{"compound": "In2Zr3Hf3", "space_group": "Pmmm", "method": "r²SCAN", "In-site Vzz [×10²¹ V/m²]": -0.71, "quadrupole asymmetry parameter for indium": 0.93, "absolute value of the nuclear quadrupole coupling constant of indium [MHz]": 13.2, "highest nuclear quadrupole resonance frequency of indium [MHz]": 2.04}
{"compound": "NiTa4Si", "space_group": "I422", "method": "r²SCAN", "Ta-site Vzz [×10²¹ V/m²]": -13.0, "quadrupole asymmetry parameter for tantalum": 0.07, "absolute value of the nuclear quadrupole coupling constant of tantalum [MHz]": 996, "highest nuclear quadrupole resonance frequency of tantalum [MHz]": 213, "Ni-site Vzz [×10²¹ V/m²]": 3.41, "quadrupole asymmetry parameter for nickel": 0.00}
{"compound": "Zn6Cu6Sc", "space_group": "Immm", "method": "r²SCAN", "Sc-site Vzz [×10²¹ V/m²]": 0.84, "quadrupole asymmetry parameter for scandium": 0.14, "absolute value of the nuclear quadrupole coupling constant of scandium [MHz]": 4.45, "highest nuclear quadrupole resonance frequency of scandium [MHz]": 0.952}
{"compound": "Co5Fe", "space_group": "C2/m", "method": "r²SCAN", "Fe-site Vzz [×10²¹ V/m²]": -0.69, "quadrupole asymmetry parameter for iron": 0.61}